Computed values

crystal & space group & functional & mean atomic volume [Å3/atom] \\
\hline
ZnCd₂Br₆ & Cm & r2SCAN+rVV10 & 28.3 \\
Li3Sn & R-3m & DFT-r2SCAN & 17.9 \\